First-principles data

Calculations on holes in Ba2NF (R-3m) with r2SCAN + SOC (remark: The undoped crystal's own electrons and holes change the coefficient by 10 μV/K or more up to 10¹⁹ per cm³ at 900 K, and the second set's often at heavier doping and lower temperature too. Those values, of which some even have their sign reversed, hang on the gap, and on giving electrons and holes the same relaxation time. r2SCAN usually makes a gap too narrow. HSE06 gives these bands a gap of 1.89 eV) yield a Seebeck coefficient at 300 K (doping 1e+18 per cm³) of 798 μV/K, a Seebeck coefficient at 300 K (doping 1e+19 per cm³) of 599 μV/K, a Seebeck coefficient at 300 K (doping 1e+20 per cm³) of 402 μV/K and a Seebeck coefficient at 300 K (doping 1e+21 per cm³) of 206 μV/K. With DFT-r2SCAN, we obtain for Ag2BeGeS4 (I-4) a band gap's slope at 300 K (by vibrations at a fixed lattice) of -0.37 meV/K, a band gap's zero point shift (by vibrations at a fixed lattice) of -118 meV and a band gap's shift at 300 K (by vibrations at a fixed lattice) of -176 meV.